Compound	Symmetry	Functional	Crystallographic density D$_x$ [g cm⁻³]	Decomposition energy ΔE$_d$ (compound minus competing phases) [meV/atom]	E$_{coh}$ per atom [eV per atom]
Ac$_7$B$_2$N$_9$	No. 143	DFT-r2SCAN	8.90	46	5.81